{"compound": "cubic yttria", "space_group": "Ia-3", "system": "H_i center, dopant-favourable growth limit, μ_H − μ_H(elemental) = -0.71 eV", "method": "r²SCAN with HSE06 band edges", "remark": "a lower state may be missing; not checked against measurements", "formation energy (charge +1, Fermi level at VBM) [eV]": -1.99, "formation energy (charge -1, Fermi level at VBM) [eV]": 4.76, "formation energy for E_F in the middle of the band gap [eV]": 0.83}
{"compound": "indium gallium zinc oxide (ZnInGaO4)", "space_group": "R3m", "system": "La_Ga center, best-case growth conditions for incorporation, μ_La = -7.9 eV and μ_Ga = -3.76 eV with the elemental standard states as zero", "method": "r²SCAN with HSE06 band edges", "remark": "not converged with the cell's size; not checked against measurements", "formation energy (charge +2, Fermi level at VBM) [eV]": 2.86, "formation energy (charge 0, Fermi level at VBM) [eV]": 2.31, "formation energy for E_F in the middle of the band gap [eV]": 2.31}